Computed values

- NaScNCl (space group R3m), neutral antisite Sc on the Na sublattice, 52-atom cell, from the pure elements: r2SCAN meta-GGA energy of formation 0.55 eV